Calculated properties

ZrAuIn (P6₃/mmc, #194) by r2SCAN+SOC → density of states within about 0.2 eV of the Fermi energy 0.316 states/eV per atom
hafnium monoboride (Cmcm, #63) by DFT-HSE06 → density of states within about 0.2 eV of the Fermi energy 0.321 states/eV per atom, ⟨v_F⟩ 6.564 10⁵ m/s
Fe₃Al₂(010) surface (Fdd2, #43), 12.3 Å film by DFT-HSE06 (remark: doubtful: the cells may differ in a second way, such as a distortion that only some of them made, so their differences needn't come from the stated change) → density of states within about 0.2 eV of the Fermi energy 0.277 states/eV per atom, spin polarization around the Fermi energy -20.47 %, maximum local spin moment 2.916 Bohr magnetons
L12 Ni₃Sn(111) surface (Pm-3m, #221), 8.5 Å film by DFT-PBEsol → density of states within about 0.2 eV of the Fermi energy 1.281 states/eV per atom
NiAs-type scandium monotelluride(11-20) surface (P6₃/mmc, #194), 10.1 Å film by DFT-HSE06 → density of states within about 0.2 eV of the Fermi energy 0.523 states/eV per atom
PdAl₃(100) surface (Pnma, #62), 6.7 Å film by DFT (LDA) → density of states within about 0.2 eV of the Fermi energy 0.197 states/eV per atom
La₄RuIr(100) surface (Cmmm, #65), 14.1 Å film by DFT-PBEsol → density of states within about 0.2 eV of the Fermi energy 0.698 states/eV per atom
GaAl₂PAs₂ (Immm, #71) by vdW-DF-cx → density of states within about 0.2 eV of the Fermi energy 0.420 states/eV per atom
UAl3 (Pm-3m), (111) surface, 9.7 Å film by DFT-r2SCAN (remark: not the ground state) → density of states within about 0.2 eV of the Fermi energy 0.887 states/eV per atom, spin polarization around the Fermi energy 32.81 %, maximum local spin moment 2.568 Bohr magnetons
IrRhAl₂(110) surface (Fm-3m, #225), 8.4 Å film by DFT-PBEsol → density of states within about 0.2 eV of the Fermi energy 0.482 states/eV per atom
Y₃Sc₂(11-20) surface (R-3m, #166), 6.8 Å film by r2SCAN+SOC → density of states within about 0.2 eV of the Fermi energy 2.082 states/eV per atom
Pt₅Cu₇(010) surface (C2/m, #12), 8.1 Å film by DFT-PBEsol → density of states within about 0.2 eV of the Fermi energy 0.709 states/eV per atom